Computed values

The (121) face of Zr<sub>3</sub>Cu<sub>4</sub>Si<sub>4</sub> (zirconium copper silicide) (Immm, no. 71) was studied in PBE, where its H adsorption energy (PBE) equals -0.47 eV.

The (11-21) surface of LaPtIn (P-62m) was studied in PBE, where its H adsorption energy (PBE) equals -0.36 eV.